Computed values

crystal, system, functional, mean bond length of Zr (inside a domain) [Å], mean bond length of Zr (at the wall) [Å], mean bond length of Zr (at the moving wall's transition state) [Å]
180° domain wall on (100) in polar orthorhombic (Pca21) ZrO2, "with the tetragonal pattern reversed and the polar layers in register, at -3% biaxial strain across the polar axis", r2SCAN+rVV10, 2.135, 2.145, 2.146